According to r²SCAN, interstitial O near the interface of amorphous HfO2 on amorphous In3GaZn2O8 (5.1 Å into the amorphous HfO2 from interface 1, bonded to 2 Hf + 1 O at charge 0, bonded to 3 Hf at charge -2) (remark: one site in one model; shallow levels aren't counted; includes a wider rearrangement of the stack) has a thermodynamically stable charge state with E_F at the valence band maximum of amorphous In3GaZn2O8 of 0.00 e and an equilibrium charge state at E_F = E_C in a-In3GaZn2O8 of -2 e.